At the DFT-r2SCAN level, ZrIr₂Zn [Fm3̄m] shows an average QTAIM charge of Zr of 1.81 e, an average QTAIM charge of Ir of -1.15 e and an average QTAIM charge of Zn of 0.48 e.
At the DFT-r2SCAN level, MgIrGa₄ [Pmma] shows an average QTAIM charge of Mg of 1.59 e, an average QTAIM charge of Ir of -1.66 e and an average QTAIM charge of Ga of 0.02 e.
At the DFT-r2SCAN level, MnIr3 [Pmm2] shows an average QTAIM charge of Mn of 0.93 e and an average QTAIM charge of Ir of -0.31 e.
At the DFT-r2SCAN level, SrAg2Si2 [I4/mmm] shows an average QTAIM charge of Sr of 1.39 e, an average QTAIM charge of Ag of -0.33 e and an average QTAIM charge of Si of -0.37 e.
According to DFT-r2SCAN, GaSiP₃ [Pnma] has an average QTAIM charge of Ga of 0.97 e, an average QTAIM charge of Si of 2.07 e and an average QTAIM charge of P of -1.01 e.
According to DFT-r2SCAN, V₄Mn₃Ni [Pmmm] has an average QTAIM charge of V of 0.70 e, an average QTAIM charge of Mn of -0.57 e and an average QTAIM charge of Ni of -1.07 e.
At the DFT-r2SCAN level, CaLa₂Ag₃ [P4/mmm] shows an average QTAIM charge of Ca of 1.34 e, an average QTAIM charge of La of 1.31 e and an average QTAIM charge of Ag of -1.32 e.
According to DFT-r2SCAN, AgBi₂SbO₆ [R3] has an average QTAIM charge of Ag of 0.64 e, an average QTAIM charge of Bi of 1.96 e, an average QTAIM charge of Sb of 2.96 e and an average QTAIM charge of O of -1.26 e.
According to DFT-r2SCAN, Fe2RhPt [Cmmm] has an average QTAIM charge of Fe of 0.75 e, an average QTAIM charge of Rh of -0.57 e and an average QTAIM charge of Pt of -0.92 e.
At the r2SCAN+rVV10 level, La₄NBrCl₄ [C2/m] shows an average QTAIM charge of La of 1.46 e, an average QTAIM charge of N of -1.91 e, an average QTAIM charge of Br of -0.78 e and an average QTAIM charge of Cl of -0.79 e.
At the DFT-r2SCAN level, TaCoAu2 [P4mm] shows an average QTAIM charge of Ta of 1.30 e, an average QTAIM charge of Co of -0.14 e and an average QTAIM charge of Au of -0.58 e.
According to r2SCAN+rVV10, Li₂SrPbCl₆ [R3] has an average QTAIM charge of Li of 0.91 e, an average QTAIM charge of Sr of 1.65 e, an average QTAIM charge of Pb of 1.35 e and an average QTAIM charge of Cl of -0.80 e.